DFT results

Crystal	Space group	Case	Functional	Result
tetragonal thallium indium selenide	I4/mcm, No. 140	-	r2SCAN+rVV10	bulk modulus 32 GPa
TlP	P-3m1	-	r2SCAN+rVV10	density 8.06 g/cm³; energy above competing phases 93 meV/atom; cohesive energy 2.90 eV/atom; states at Fermi level 0.38 per eV per atom
Cl6K4Mg	R-3c, No. 167	-	r2SCAN+rVV10	bulk modulus 22 GPa
Zr3InC	Pm-3m	-	r2SCAN	volume 19.1 Å³ per atom
(111)-oriented LiMo6Na3Se8 surface	P-1, No. 2	-	r2SCAN	surface energy 0.46 J/m²
Ca3Ga3Ge2O14Sb	P321, No. 150	-	r2SCAN	volume 12.7 Å³ per atom
Zr3Ni6Si2	Im-3m	-	r2SCAN	shear modulus 92 GPa; Young's modulus 235 GPa
Bi2InNaRb2	Ibam, No. 72	-	r2SCAN+rVV10	magnetic moment 0.00 μB per atom
Ga2N4SnZn	Cmc21, No. 36	-	r2SCAN	formation energy -0.36 eV per atom
Pd4Sn	I4/m, No. 87	-	r2SCAN	shear modulus 39 GPa; Young's modulus 109 GPa
CaO6PrSbSr	P-1, No. 2	-	r2SCAN	volume 14.4 Å³ per atom
Ti6Ga2O	Fm-3m	(311) surface	r2SCAN	surface energy 2.21 J/m²
β-trimagnesium diarsenide	-	-	r2SCAN	shear modulus 26 GPa; Young's modulus 69 GPa
Tl2CaTe2	P-3m1	-	r2SCAN+rVV10	density 6.64 g/cm³; energy above competing phases 48 meV/atom; cohesive energy 3.30 eV/atom
(001)-oriented Ba5Bi2KPt surface	Immm, No. 71	-	r2SCAN+rVV10	surface energy 0.41 J/m²
(10-10)-oriented Bi18CIn4NiZr30 surface	P31m, No. 157	spin-paired calculation	r2SCAN	surface energy 0.96 J/m²